Relaxed structures from a DFT study of In on Hf's site near the interface of amorphous HfO2 on amorphous InGa3Zn2O8

They can include metastable forms and reference structures, such as a clean host or a free molecule. Learned potentials proposed many of the starting structures, and made any amorphous part.

A periodic cell (Ga60Hf79In21O320Zn40, net moment 1 μB), relaxed in HSE06:
520
Lattice="11 11 0 -11 11 0 0 0 25.96" pbc="T T T"
O -4.764 8.394 0.016
O 8.315 12.519 0.011
Ga 0.88 4.887 0.147
O 6.164 8.469 0.054
Ga 0.864 15.785 0.14
O 0.855 12.253 0.344
O 0.686 1.366 0.418
Ga -9.213 9.343 0.547
Ga 1.731 9.419 0.624
O 4.481 5.771 0.74
O -6.735 10.992 0.663
O 4.224 11.043 0.693
O 4.499 16.748 0.736
O 0.499 19.044 0.824
O -0.719 5.892 0.926
O 0.335 8.223 0.945
O -7.574 8.457 0.903
O 3.345 8.502 0.878
O -0.742 16.787 0.895
Zn -6.244 12.895 0.989
Zn 4.782 12.904 1.017
In -1.311 13.481 1.121
In -1.187 2.494 1.162
O 7.774 9.944 1.268
O -3.305 9.97 1.285
O 1.807 5.551 1.644
Zn 7.344 11.843 1.637
O 1.815 16.464 1.635
O -3.826 5.854 1.709
Zn -3.721 11.844 1.683
O -3.826 16.86 1.689
Zn -3.968 7.972 1.789
Zn 7.072 7.971 1.764
In -1.187 20.808 1.825
In -1.251 9.773 1.853
O -9.96 10.35 1.944
O 1.057 10.42 2.04
Zn -5.315 15.59 2.044
Ga -6.524 9.774 2.089
Ga 4.497 9.789 2.061
O -4.783 13.621 2.133
Zn 5.697 15.586 2.063
Ga -9.578 12.281 2.162
Ga 1.462 12.286 2.219
O -7.837 13.03 2.204
O 3.178 13.06 2.245
O 6.227 13.648 2.151
Ga 0.506 17.734 2.232
Ga 0.497 6.799 2.268
O 0.546 13.955 2.346
O -1.976 18.753 2.347
O 0.613 3.037 2.426
In 3.46 6.766 2.441
O -2.062 7.774 2.396
O -1.632 11.851 2.449
In 3.457 17.763 2.437
O 9.378 11.861 2.489
Ga -2.122 16.63 2.536
O -2.053 3.775 2.608
Ga -2.125 5.663 2.566
O -2.119 14.739 2.578
Zn 2.601 3.85 2.707
Zn 2.647 14.872 2.683
O 5.191 8.088 2.837
O -5.805 8.078 2.868
O 5.809 11.06 2.935
O -5.242 11.048 2.978
O 1.737 7.87 3.123
O 1.709 18.818 3.126
O 4.215 4.91 3.364
O 4.23 15.936 3.378
O -7.674 10.158 3.477
O 3.384 10.181 3.493
O -0.403 16.755 3.511
O -0.41 5.83 3.554
Zn -3.486 13.872 3.624
Zn 7.552 13.898 3.607
Ga -9.502 9.625 3.728
Zn -6.96 12.002 3.72
Zn 4.105 12.019 3.733
Ga 1.562 9.66 3.759
Ga 0.131 4.094 3.897
Ga 0.148 15.031 3.852
O -0.761 9.643 3.996
O -0.699 20.624 3.972
O -9.828 11.74 4.081
O 1.183 11.763 4.141
O -2.814 6.053 4.34
O -2.802 17.046 4.308
Ga 6.756 10.651 4.435
In -1.997 7.974 4.536
Ga -4.277 10.646 4.465
In -0.919 11.774 4.504
In 10.089 11.787 4.506
O 1.885 15.251 4.527
In -1.965 18.962 4.489
O 1.875 4.308 4.566
O 7.078 8.88 4.645
Ga -5.594 7.863 4.721
Ga 5.417 7.884 4.695
O -3.951 8.883 4.707
O 3.469 6.905 4.878
O 8.031 11.946 4.946
O -2.991 11.956 4.932
O 3.45 17.896 4.896
O -0.742 2.959 5.048
O -0.749 13.944 5.027
O -4.41 14.572 5.105
O 6.616 14.562 5.107
Ga 3.45 5.061 5.155
Ga 3.438 16.05 5.156
O -7.33 12.961 5.288
O 3.701 12.964 5.3
Ga -3.792 5.191 5.578
O 1.599 9.276 5.592
Ga -3.791 16.199 5.555
O 1.594 20.28 5.582
O -5.121 6.429 5.729
O 5.897 6.452 5.703
O 5.863 11.223 5.943
O -5.153 11.24 5.969
In -9.107 12.242 6.025
In 1.915 12.279 6.046
Ga 2.757 8.012 6.14
Ga 2.744 19.018 6.144
Zn -5.95 13.911 6.179
Zn 5.074 13.923 6.181
O -6.447 8.687 6.347
O 4.563 8.691 6.332
O -1.289 18.903 6.449
O -1.283 7.906 6.478
O -0.198 0.32 6.56
O -0.206 11.327 6.577
Zn 0.005 9.325 6.701
Zn 0.002 20.314 6.69
Ga -0.553 3.397 6.813
O 4.065 4.542 6.833
Ga -3.574 12.1 6.753
Ga 7.432 12.083 6.752
Ga -0.564 14.405 6.791
O 4.047 15.529 6.834
Ga -6.272 10.374 7.11
Ga 4.735 10.379 7.092
O 1.047 2.631 7.327
O -0.461 5.143 7.299
O -3.059 5.185 7.293
O 1.042 13.661 7.324
O -3.066 16.19 7.275
O -0.469 16.15 7.277
Zn -5.354 7.236 7.423
Zn 5.653 7.233 7.408
O -7.987 10.994 7.385
O 3.022 11.001 7.385
O -1.911 2.327 7.581
Ga -1.878 6.607 7.631
O -4.69 13.319 7.573
O -1.923 13.338 7.566
O 6.32 13.306 7.572
Ga -1.887 17.613 7.615
O 2.049 7.414 7.717
O 2.032 18.422 7.722
O -2.715 10.769 7.784
O 8.301 10.758 7.781
O -3.607 7.645 8.232
O 7.397 7.647 8.226
Ga 9.902 11.65 8.194
Ga -1.113 11.662 8.193
Zn 0.926 5.887 8.287
Zn 0.913 16.887 8.283
O -5.233 10.39 8.605
O 5.776 10.397 8.586
In -3.315 3.596 8.682
O 0.422 9.787 8.669
In -3.322 14.608 8.677
O 0.405 20.797 8.664
Ga 4.204 4.67 8.771
Ga 7.44 9.414 8.847
Ga 4.201 15.667 8.771
O -6.465 6.651 8.895
O 4.545 6.661 8.887
Ga -3.56 9.413 8.85
Ga -8.805 10.332 8.903
Ga 2.202 10.338 8.903
Zn 1.782 2.65 9.027
Zn 1.768 13.664 9.032
O -0.801 6.889 9.221
Zn -5.532 12.536 9.186
Zn 5.473 12.523 9.18
O -7.228 13.875 9.154
O 3.765 13.873 9.153
O -0.809 17.89 9.21
Ga 2.852 7.388 9.454
Ga 2.842 18.383 9.454
O 2.378 5.457 9.602
O -7.551 9.171 9.585
O 3.455 9.176 9.588
O -4.994 15.638 9.561
O 6.007 15.633 9.553
O 2.36 16.456 9.601
Ga -0.275 8.683 10.015
O -9.046 11.771 9.975
O 1.95 11.781 9.969
O -1.104 11.99 10.024
O 9.903 11.986 10.028
Ga -0.282 19.684 10.012
O -2.054 9.317 10.118
O 8.942 9.318 10.12
O -3.828 13.06 10.095
O 7.175 13.05 10.096
In -4.678 6.636 10.187
In 6.318 6.642 10.188
O -2.135 4.154 10.447
O -2.142 15.161 10.441
O -4.577 8.83 10.477
O 6.42 8.835 10.474
O 1.342 7.818 10.606
O 1.33 18.822 10.604
Ga -1.446 5.861 10.686
Ga -6.138 9.881 10.671
Ga 4.859 9.879 10.682
Ga -1.451 16.864 10.68
O 1.13 3.143 10.766
O -6.174 11.701 10.774
O 4.826 11.697 10.77
O 1.11 14.15 10.766
Ga -2.695 11.943 11.011
Ga 8.311 11.935 11.011
Zn -10.519 11.44 11.131
Zn 0.478 11.448 11.128
O -2.857 6.853 11.167
In -7.686 12.993 11.21
In 3.318 12.994 11.201
O -2.86 17.858 11.165
Ga 1.849 4.802 11.409
Ga 1.836 15.804 11.41
Zn -3.751 14.483 11.569
Zn 7.255 14.472 11.569
O 3.538 4.012 11.703
O -0.023 5.317 11.693
Ga -3.049 8.81 11.669
Ga 7.948 8.807 11.672
O 3.527 15.014 11.696
O -0.035 16.324 11.699
O 0.092 9.596 11.845
O 0.087 20.595 11.849
O -5.906 6.662 11.867
O 5.093 6.663 11.872
In -0.707 3.141 12.039
In -0.714 14.146 12.048
O -3.305 10.69 12.202
O 7.694 10.685 12.201
O -6.477 9.365 12.382
O 4.525 9.366 12.393
Ga 4.733 5.049 12.536
Ga 1.139 8.028 12.493
O -2.627 13.104 12.499
O 8.379 13.095 12.498
Ga 4.726 16.049 12.526
Ga 1.134 19.031 12.494
O 0.002 1.285 12.818
O 2.111 6.312 12.822
O 0.001 12.289 12.818
O 2.105 17.317 12.82
O 2.825 11.949 12.919
O -8.171 11.951 12.931
O -4.767 15.112 12.99
O 6.219 15.098 12.972
Zn -5.301 8.052 13.182
Zn 5.699 8.05 13.19
O 1.28 3.713 13.344
O 1.276 14.719 13.343
O -0.403 7.4 13.405
O -3.396 8.246 13.357
O 7.603 8.245 13.361
O -0.405 18.406 13.418
Zn -0.606 10.414 13.46
Zn 10.397 10.412 13.467
Zn -7.54 10.217 13.624
Zn 3.453 10.22 13.627
O -1.288 4.194 13.812
O -1.29 15.196 13.826
Hf 0.256 5.515 13.872
Hf 0.252 16.519 13.879
Hf 1.572 1.934 14.108
O 2.112 8.608 14.053
Hf -3.577 11.8 14.089
Hf 7.425 11.792 14.085
Hf 1.581 12.94 14.104
O 2.11 19.613 14.053
O 4.303 5.236 14.379
O 4.304 16.239 14.37
Zn -2.078 7.458 14.52
Zn -2.074 18.471 14.529
Hf 3.183 6.919 14.71
O -2.067 10.68 14.72
O 8.936 10.673 14.725
O -5.262 13.024 14.726
O 5.743 13.009 14.713
Hf 3.184 17.921 14.706
O -6.075 7.936 14.961
O 4.929 7.924 14.97
Hf 5.736 15.002 15.042
O -10.459 10.789 15.061
O 0.54 10.781 15.052
Hf -5.26 15.012 15.06
O -4.869 10.615 15.266
O 6.138 10.6 15.261
O -2.515 13.128 15.335
O 8.484 13.122 15.331
O 1.666 5.674 15.365
O 1.665 16.681 15.365
O -7.695 10.574 15.522
O 3.298 10.576 15.524
O -7.964 13.434 15.507
O 3.05 13.436 15.495
O -3.668 5.037 15.585
O -0.918 5.936 15.614
O -3.668 16.044 15.617
O -0.915 16.936 15.627
O 0.41 2.187 15.763
Hf -1.861 4.075 15.809
O 0.428 13.178 15.764
Hf -1.859 15.081 15.823
O -3.045 7.878 16.149
Hf -1.043 11.841 16.097
Hf 9.95 11.839 16.104
Hf -6.394 11.975 16.116
Hf 4.623 11.961 16.117
Hf -9.419 9.448 16.153
Hf 1.577 9.447 16.152
O -3.029 18.873 16.162
Hf 6.175 8.844 16.423
Hf -4.833 8.853 16.422
O 2.713 7.67 16.599
O 2.715 18.675 16.595
O 0 8.097 16.707
O 0.004 19.102 16.715
O 5.418 14.947 17.026
O -0.039 4.111 17.061
Hf 0.681 6.19 17.076
O -5.59 14.953 17.05
O -0.035 15.099 17.064
Hf 0.685 17.19 17.082
Hf 1.83 2.978 17.157
Hf 1.846 13.974 17.153
O -5.513 7.185 17.546
O -0.885 10.372 17.483
O 10.107 10.376 17.502
O 5.497 7.181 17.565
O -5.053 12.203 17.614
O 5.986 12.207 17.597
O -2.551 4.276 17.72
Hf -1.864 8.483 17.732
O -2.549 15.267 17.743
Hf -4.147 5.62 17.792
Hf -4.149 16.606 17.824
Hf -1.857 19.478 17.751
O -1.463 1.839 17.874
O -6.054 9.707 17.913
O -3.508 9.686 17.889
O 4.939 9.717 17.878
O 7.496 9.674 17.893
O -8.828 10.078 17.89
O 2.154 10.063 17.899
O -1.457 12.824 17.872
O -7.503 12.866 17.892
O 3.524 12.856 17.874
O 2.174 4.82 18.011
O 2.185 15.822 17.998
Hf -7.317 8.075 18.435
Hf 3.69 8.079 18.436
O 1.05 1.755 18.558
O 1.083 12.755 18.557
O -2.753 6.842 18.677
O -2.759 17.831 18.705
Hf -5.728 13.824 18.809
Hf 5.308 13.828 18.791
Hf -0.94 3.654 18.907
O -0.24 5.764 18.914
Hf -0.935 14.636 18.91
O -0.246 16.749 18.912
O 1.667 7.515 18.997
O 1.659 18.5 18.987
Hf -4.599 10.921 19.203
Hf 6.434 10.928 19.198
Hf -0.931 11.4 19.238
Hf 10.102 11.433 19.239
Hf -8.321 11.481 19.318
Hf 2.713 11.476 19.301
O 6.087 15.765 19.405
O -0.87 8.441 19.539
O -4.887 15.727 19.453
O -0.864 19.401 19.553
O 3.838 6.427 19.654
O 3.838 17.441 19.656
O -4.091 13.084 19.805
O 6.94 13.098 19.81
Hf 1.781 5.625 19.918
Hf 1.791 16.61 19.909
O -6.374 11.926 19.987
O 4.671 11.922 19.951
O -7.731 9.408 20.094
O 3.295 9.422 20.079
O -2.645 10.794 20.103
O 8.393 10.8 20.104
O -10.209 10.765 20.16
O 0.775 10.795 20.186
O 0.74 3.893 20.321
O -2.124 4.529 20.286
O 0.758 14.875 20.291
O -2.101 15.512 20.333
Hf -1.542 6.509 20.447
O -1.102 13.059 20.424
O -6.806 14.433 20.444
O 4.218 14.425 20.415
O -1.119 2.082 20.455
Hf 0.955 8.777 20.506
Hf -1.53 17.49 20.458
Hf 0.961 19.757 20.522
O -4.871 9.736 20.906
O 6.172 9.708 20.858
O -8.638 12.59 21.133
O 2.43 12.56 21.103
Hf 4.723 5.326 21.187
Hf 4.757 16.31 21.154
O 0.404 6.797 21.273
O -2.955 7.68 21.319
Hf -3.45 14.285 21.275
Hf 7.627 14.251 21.3
O 0.408 17.753 21.272
O -2.909 18.671 21.361
Hf 0.569 2.288 21.538
Hf 0.618 13.227 21.451
O 2.656 5.61 21.744
O 2.67 16.569 21.728
Hf -2.916 9.627 21.79
Hf 8.112 9.618 21.774
Hf -6.623 9.036 21.867
Hf 4.391 9.068 21.868
O -0.753 9.436 21.944
O -0.675 20.447 21.915
O -4.344 4.912 21.961
O -5.718 7.168 22.003
O 5.272 7.176 22.007
Hf -6.799 13.005 22.006
Hf 4.274 12.986 21.981
O -4.384 15.929 22.005
O 2.275 8.456 22.109
O 2.289 19.404 22.136
O -1.864 5.741 22.506
O -6.759 10.958 22.533
O 4.38 10.975 22.473
O -4.796 13.166 22.521
O 6.279 13.161 22.544
O -1.895 16.725 22.62
O -2.241 2.791 22.93
Hf -3.78 6.681 22.944
O -2.327 13.768 22.892
O -6.781 14.971 22.908
O 4.282 14.979 22.87
Hf -3.81 17.709 22.975
O 0.522 3.475 23.127
Hf 1.637 6.804 23.062
O 0.547 14.416 23.063
Hf 1.638 17.728 23.059
O 0.434 0.94 23.247
O 0.41 11.923 23.158
O -3.901 8.733 23.436
O 7.008 8.777 23.38
O 8.722 10.652 23.484
O -2.382 10.76 23.469
Hf -0.386 10.172 23.742
Hf -0.276 21.118 23.73
Hf -1.29 4.364 23.828
Hf -1.267 15.245 23.785
O 3.238 12.743 23.943
O 0.412 8.268 24.038
O -6.753 8.916 24.017
O 4.142 8.912 24.009
O -7.829 12.701 24.034
O 0.356 19.156 23.962
O 3.072 6.343 24.409
Hf -3.909 13.243 24.413
Hf 7.171 13.256 24.449
O 3.094 17.328 24.401
O 0.296 5.825 24.484
O -5.218 5.968 24.466
O 5.767 6.008 24.484
O 0.283 16.727 24.486
Hf -7.077 10.852 24.562
In 4.212 10.931 24.57
Hf 1.378 13.11 24.565
Hf 1.282 2.183 24.683
O -2.576 6.776 24.747
O -4.92 11.342 24.722
Hf 4.158 15.455 24.747
Hf 4.141 4.513 24.782
O 6.318 11.334 24.816
O -2.681 17.987 24.828
O -2.967 4.064 24.945
O -9.096 10.28 24.949
O -2.924 15.027 24.979
Hf 7.564 9.799 25.099
Hf -3.539 9.909 25.109
O 1.505 10.497 25.101
Hf 4.553 7.509 25.348
Hf -6.399 7.438 25.351
Hf -0.817 7.388 25.388
O -5.565 14.046 25.417
O 5.446 14.009 25.411
O 2.339 14.795 25.425
Hf -0.804 18.325 25.375
O -0.306 3.525 25.531
O 2.34 3.834 25.474
O -1.462 9.425 25.458
O -0.277 14.357 25.509
O -1.312 20.435 25.505
Zn -3.761 5.571 25.798
Zn -3.742 16.569 25.77
O -2.784 12.4 25.907
